Calculated properties

With r²SCAN, we obtain for YScCuAl (space group F-43m) a L* of 73, a CIELAB a* of 3, a CIE 1976 b* coordinate of 7 and a CIELAB chroma C* of 8. With r²SCAN, we obtain for Nb2Cr3B4 (space group P21/c) a L* of 76, a CIELAB a* of 1, a CIE 1976 b* coordinate of 2 and a CIELAB chroma C* of 2. With r²SCAN, we obtain for La4In2O (space group I4/mmm) a L* of 75, a CIELAB a* of 3, a CIE 1976 b* coordinate of 2 and a CIELAB chroma C* of 3. Calculations on Sc2RuPt3Si4 (space group P-4m2) with r²SCAN yield a L* of 77, a CIELAB a* of -2, a CIE 1976 b* coordinate of 4 and a CIELAB chroma C* of 4. Calculations on ScBi (space group P63/mmc) with r²SCAN+rVV10 yield a L* of 73, a CIELAB a* of -1, a CIE 1976 b* coordinate of -1 and a CIELAB chroma C* of 1. Calculations on La2NF2 (space group P-3m1) with r²SCAN+rVV10 yield a L* of 37, a CIELAB a* of 15, a CIE 1976 b* coordinate of -10 and a CIELAB chroma C* of 18. With r²SCAN, we obtain for Ta4BAs (space group P4/mcc) a L* of 79, a CIELAB a* of 0.00, a CIE 1976 b* coordinate of 3 and a CIELAB chroma C* of 3. Calculations on Cu5ZnGe (space group Cmmm) with r²SCAN yield a L* of 85, a CIELAB a* of 5, a CIE 1976 b* coordinate of 12 and a CIELAB chroma C* of 13.